r²SCAN+U predicts that Ti2VO4 (Fdd2) has a shear elastic modulus of 85.6 GPa, an elastic modulus of 221 GPa, a Poisson's ratio of 0.29, a mass per unit volume of 4.71 g cm⁻³, a B of 171 GPa and a universal anisotropy index A^U of 0.39.
r²SCAN gives TiIn2 (Cmmm) an abs. cross section per particle volume (small sphere in water, 400–700 nm) of 12 μm²/μm³ and an abs. cross section per particle volume (small sphere in water, 700–1350 nm) of 4.6 μm²/μm³.
r²SCAN shifted to the HSE06 gap predicts that hexagonal Mg6CrN5 (P63/mcm, No. 193) has a computed absorption edge offset above Eg of 0.10 eV, a photon energy at which the direct absorption coefficient reaches 10 μm⁻¹ of 3.40 eV, an absorption coefficient at 589 nm from direct transitions of 0.00 per μm and an ideal solar cell efficiency η (thickness L = 0.5 μm, direct absorption) of 8.9 %.
r²SCAN predicts that orthorhombic RhPd2PtGa2 (Pmc21, No. 26) has a L* value of 82, a CIELAB a* (+ red, − green) of 2, a colour coordinate b* of 6 and a chroma in the CIE L*a*b* colour space of 6.
r²SCAN gives monoclinic Y2Nb4Ga3C3 (C2/c, No. 15) a magnetic moment of 0.05 μB per atom.
r²SCAN+rVV10 gives orthorhombic GdSeAt (Pmmn, No. 59) a hole density-of-states effective mass of 1.4 mₑ, a Nv at 300 K of 4e+19 per cm³ and a separation of the two highest valence bands in the VBM spin channel of 0.03 eV.
r²SCAN predicts that orthorhombic Ca3Pd4P4 (Immm, No. 71) has a C44 of 45.6 GPa, a C55 of 40.4 GPa and a C66 of 38.7 GPa.
r²SCAN predicts that RaSrCuO3 (C2/m) has a me* along b of 0.53 mₑ and a mn* at 9° to the bc-plane normal of 13 mₑ.
r²SCAN predicts that hexagonal Sc3CuAu2In3 (P-62m, No. 189) has a Fermi-level DOS including spin-orbit effects of 0.23 per eV per atom.
r²SCAN+rVV10 predicts that YPu3Te4 (Cmmm) has a free-carrier plasma frequency of 2.56 eV, a √⟨v_F²⟩ of 3.04 ×10⁵ m/s, a λ × ρ0 of 26.3 ×10⁻¹⁶ Ω m², a lowest Drude plasma frequency of 2.29 eV, a largest principal value of ωp of 2.74 eV and a product of resistivity and electron mean free path along the most favourable axis of 23.0 ×10⁻¹⁶ Ω m².
r²SCAN+rVV10 gives monoclinic C4H12F10N2Th2 (P21/c, No. 14) an average N Bader charge of -1.13 e, an average H Bader charge of 0.25 e, an average Th Bader charge of 3.06 e, an average C Bader charge of 0.27 e and an average F Bader charge of -0.79 e.
r²SCAN+rVV10 shifted to the HSE06 gap gives orthorhombic LiZnCl3 (Cmc21, No. 36) a refractive index na at 589 nm of 1.75, a b-axis refractive index at 589 nm of 1.74 and a nc(589 nm) of 1.77.
r²SCAN+rVV10 predicts that monoclinic C4H9N7 (P21/m, No. 11) has an electron effective mass at 2° from the a axis of 1.3 mₑ, an effective mass of electrons at an angle of 2° to the normal of the ab plane of 6.6 mₑ and a me* along b of 7.2 mₑ.
r²SCAN predicts that tetragonal Zn8Ga (I4/mmm, No. 139) has a number of electrons in occupied 3d states per Zn atom of 10, a normalized first moment of the occupied Zn 3d projected density of states about EF of -7.89 eV, a number of electrons in occupied 4s states per Ga atom of 1.7, a normalized first moment of the occupied Ga 4s projected density of states about EF of -6.64 eV, a number of electrons in occupied 4p states per Ga atom of 3.4 and a normalized first moment of the occupied Ga 4p projected density of states about EF of -4.12 eV.
HSE06 gives chalcopyrite zinc germanium nitride a computed E_gap of 3.00 eV. In experiments on ZnGeN2 (Pna21), the band gap is 3.2 eV.
r²SCAN gives tetragonal ZrTi2Zn (P4/mmm, No. 123) an average QTAIM atomic volume of Zr of 18.5 Å3, an average QTAIM atomic volume of Ti of 15.1 Å3 and an average QTAIM atomic volume of Zn of 22.2 Å3.